DFT results

## monoclinic HfO2, Rh_i, charge +2, spin 1/2, about Ci symmetry, nucleus: O with 4 Hf at 2.18 to 2.28 Å, 2.61 Å from the atom with the most spin, mean of 2 alike
DD-PBE0 on HSE06 geometries results
isotropic hyperfine parameter a for ¹⁷O: -40.4 MHz
anisotropic ¹⁷O hyperfine coupling constant b (A∥ = a + 2b): -11.9 MHz
spin density integrated over the atom's Voronoi cell: 0.076 electrons

## alpha-quartz O2Si, Os_Si, charge +2, spin 1, about C2 symmetry, nucleus: O with 1 Si at 1.74 Å and 1 Os at 1.78 Å, 1.78 Å from the atom with the most spin, mean of 2 alike
HSE results
remark: the ground state is unsure
isotropic hyperfine parameter a for ¹⁷O: -12.2 MHz
anisotropic ¹⁷O hyperfine coupling constant b (A∥ = a + 2b): 11.3 MHz
nuclear quadrupole coupling constant of ¹⁷O: -6.62 MHz
asymmetry parameter of the electric-field-gradient (EFG) tensor: 0.01
spin density integrated over the atom's Voronoi cell: 0.232 electrons
l = 0 projected spin population in the atom's PAW sphere: 0.004 electrons

## alpha-Al2O3 [R-3c], Hg on Al's site, charge +2, spin 1/2, about C1 symmetry, nucleus: O with 3 Al at 1.87 to 2.04 Å and 1 Hg at 2.18 Å, with the most spin
HSE results
isotropic hyperfine parameter a for ¹⁷O: -41.4 MHz
anisotropic ¹⁷O hyperfine coupling constant b (A∥ = a + 2b): -55.5 MHz
nuclear quadrupole coupling constant of ¹⁷O: -5.40 MHz
asymmetry parameter of the electric-field-gradient (EFG) tensor: 0.55
spin density integrated over the atom's Voronoi cell: 0.321 electrons
l = 0 projected spin population in the atom's PAW sphere: 0.007 electrons

## C-type O3Y2, Co_Y, charge -2, spin 1, on the Y site with 6 O at a mean 2.28 Å, about C1 symmetry, nucleus: O with 1 Co at 2.09 Å and 3 Y at 2.22 to 2.29 Å, 2.09 Å from the atom with the most spin
HSE results
isotropic hyperfine parameter a for ¹⁷O: -7.25 MHz
anisotropic ¹⁷O hyperfine coupling constant b (A∥ = a + 2b): -1.60 MHz
nuclear quadrupole coupling constant of ¹⁷O: -2.06 MHz
asymmetry parameter of the electric-field-gradient (EFG) tensor: 0.26
spin density integrated over the atom's Voronoi cell: 0.015 electrons
l = 0 projected spin population in the atom's PAW sphere: 0.002 electrons